First-principles data

the first intermediate in the aqueous cleavage of the Si-O bond of Si(NH2)2(OH)-OSiH3 (a cluster model of silicon oxynitride) by H3PO4 (3 further explicit waters, etchant at 1 mol/L, associative path; at this point: adduct) was studied in ωB97M-V/SMD//B3LYP-D4, where its Si–O(leaving group) Wiberg bond index equals 0.68, its IAO atomic charge at the Si centre equals 1.81 e and its IAO-derived partial atomic charge on the O being displaced equals -1.02 e.
the first transition state in the aqueous cleavage of the Si-O bond of Si(OSiH3)(OH)2-OSiH3 (a cluster model of SiO2) by water (helped by acetic acid) (3 further explicit waters, etchant at 1 mol/L, associative path; at this point: Si-O forms) was studied in ωB97M-V/SMD//B3LYP-D4, where its Si–O(leaving group) Wiberg bond index equals 0.60, its IAO atomic charge at the Si centre equals 1.89 e, its IAO-derived partial atomic charge on the O being displaced equals -1.00 e and its Wiberg index for the partially formed Si-O bond equals 0.23.
the first intermediate in the aqueous cleavage of the Si-O bond of Si(OPO(OH)2)(OSiH3)2-OSiH3 (a cluster model of SiO2) by water (3 further explicit waters, in pure water, associative path; at this point: adduct) was studied in ωB97M-V/SMD//B3LYP-D4, where its Si–O(leaving group) Wiberg bond index equals 0.58, its IAO atomic charge at the Si centre equals 1.88 e and its IAO-derived partial atomic charge on the O being displaced equals -1.00 e.
Within ωB97M-V/SMD//B3LYP-D4, the second transition state in the aqueous cleavage of the Si-O bond of Si(OH)-O at a bridgehead of the cage Si(OSiH2O)3SiH (a cluster model of SiO2) by OH⁻ (3 further explicit waters, etchant at 1 mol/L, associative path; at this point: Si-O breaks) is found to have a Si–O(leaving group) Wiberg bond index of 0.21, an IAO atomic charge at the Si centre of 1.89 e and an IAO-derived partial atomic charge on the O being displaced of -1.04 e.
Within ωB97M-V/SMD//B3LYP-D4, transition state 2 for aqueous-phase rupture of the Si–O bond by H₂O in a Si(OH)<sub>3</sub>-OSi(OH)<sub>3</sub> cluster representing SiO<sub>2</sub> (no further explicit waters, etchant at 1 mol/L, associative path; at this point: Si-O breaks and H transfer) is found to have a Si–O(leaving group) Wiberg bond index of 0.22, an IAO atomic charge at the Si centre of 1.92 e and an IAO-derived partial atomic charge on the O being displaced of -1.09 e.
Within ωB97M-V/SMD//B3LYP-D4, the fourth transition state in the aqueous cleavage of the Si-O bond of SiF3-OSi(OH)3 (a cluster model of SiO2) by H2PO4⁻ (3 further explicit waters, etchant at 1 mol/L, associative path; at this point: H transfer) is found to have a Si–O(leaving group) Wiberg bond index of 0.43, an IAO atomic charge at the Si centre of 1.94 e and an IAO-derived partial atomic charge on the O being displaced of -0.94 e.
Within ωB97M-V/SMD//B3LYP-D4, the fourth transition state in the aqueous cleavage of the Si-O bond of SiF3-OSiH3 (a cluster model of SiO2) by H3PO4 (3 further explicit waters, etchant at 1 mol/L, associative path; at this point: Si-O breaks and H transfer) is found to have a Si–O(leaving group) Wiberg bond index of 0.05, an IAO atomic charge at the Si centre of 2.01 e and an IAO-derived partial atomic charge on the O being displaced of -0.91 e.
the second transition state in the aqueous cleavage of the Si-O bond of Si(OH)F2-OSiH3 (a cluster model of SiO2) by OH⁻ (3 further explicit waters, etchant at 1 mol/L, associative path; at this point: Si-O breaks) was studied in ωB97M-V/SMD//B3LYP-D4, where its Si–O(leaving group) Wiberg bond index equals 0.14, its IAO atomic charge at the Si centre equals 2.01 e and its IAO-derived partial atomic charge on the O being displaced equals -1.03 e.
Within ωB97M-V/SMD//B3LYP-D4, the intermediate in the aqueous cleavage of the Si-O bond of Si(OSiH3)F2-OSiH3 (a cluster model of SiO2) by H2O2 (keeping its O-O bond) (3 further explicit waters, etchant at 1 mol/L, associative path; at this point: adduct) is found to have a Si–O(leaving group) Wiberg bond index of 0.67, an IAO atomic charge at the Si centre of 1.96 e and an IAO-derived partial atomic charge on the O being displaced of -1.01 e.
TS2 (aqueous Si–O cleavage by OH⁻, SiF<sub>3</sub>-OSi(OH)F<sub>2</sub> cluster model of SiO<sub>2</sub>) (3 further explicit waters, etchant at 1 mol/L, associative path; at this point: 3 H transfers) was studied in ωB97M-V/SMD//B3LYP-D4, where its Si–O(leaving group) Wiberg bond index equals 0.67, its IAO atomic charge at the Si centre equals 2.02 e and its IAO-derived partial atomic charge on the O being displaced equals -1.04 e.
the first transition state in the aqueous cleavage of the Si-O bond of Si(CH3)3-OSiH3 (a cluster model of a low-k organosilicate) by OH⁻ with N(CH3)4⁺ (3 further explicit waters, etchant at 1 mol/L, its parts already together, associative path; at this point: Si-O forms) was studied in ωB97M-V/SMD//B3LYP-D4, where its Si–O(leaving group) Wiberg bond index equals 0.57, its IAO atomic charge at the Si centre equals 1.52 e, its IAO-derived partial atomic charge on the O being displaced equals -1.03 e and its Wiberg index for the partially formed Si-O bond equals 0.20.
Within ωB97M-V/SMD//B3LYP-D4, the second transition state in the aqueous cleavage of the Si-O bond of Si(CH2Cl)(OH)2-OSiH3 (a cluster model of a low-k film or a silane's monolayer) by acid hydrolysis with H3O⁺ (3 further explicit waters, etchant at 1 mol/L, associative path; at this point: Si-O breaks and H transfer) is found to have a Si–O(leaving group) Wiberg bond index of 0.33, an IAO atomic charge at the Si centre of 1.80 e and an IAO-derived partial atomic charge on the O being displaced of -0.84 e.
Within ωB97M-V/SMD//B3LYP-D4, the first intermediate in the aqueous cleavage of the Si-O bond of Si(OSiH3)2F-OSiH3 (a cluster model of SiO2) by F⁻ (3 further explicit waters, etchant at 1 mol/L, associative path; at this point: adduct) is found to have a Si–O(leaving group) Wiberg bond index of 0.66, an IAO atomic charge at the Si centre of 1.93 e and an IAO-derived partial atomic charge on the O being displaced of -1.00 e.
Within ωB97M-V/SMD//B3LYP-D4, the first transition state in the aqueous cleavage of the Si-O bond of Si(OSi(OH)3)2(OH)-OSi(OH)3 (a cluster model of SiO2) by HF2⁻ (3 further explicit waters, etchant at 1 mol/L, associative path; at this point: Si-F forms and H transfer) is found to have a Si–O(leaving group) Wiberg bond index of 0.69, an IAO atomic charge at the Si centre of 1.92 e, an IAO-derived partial atomic charge on the O being displaced of -1.02 e and a Wiberg index for the partially formed Si-F bond of 0.23.
the seventh intermediate in the aqueous cleavage of the Si-O bond of Si(NH2)2(OH)-OSiH3 (a cluster model of silicon oxynitride) by water (helped by H3PO4) (3 further explicit waters, etchant at 1 mol/L, associative path; at this point: adduct) was studied in ωB97M-V/SMD//B3LYP-D4, where its Si–O(leaving group) Wiberg bond index equals 0.50, its IAO atomic charge at the Si centre equals 1.79 e and its IAO-derived partial atomic charge on the O being displaced equals -0.98 e.
the third transition state in the aqueous cleavage of the Si-O bond of Si(OH)2-O in the ring Si(OH)2O(SiH2O)3 (a cluster model of SiO2) by water (helped by H3PO4) (3 further explicit waters, etchant at 1 mol/L, associative path; at this point: Si-O breaks) was studied in ωB97M-V/SMD//B3LYP-D4, where its Si–O(leaving group) Wiberg bond index equals 0.24, its IAO atomic charge at the Si centre equals 1.89 e and its IAO-derived partial atomic charge on the O being displaced equals -0.86 e.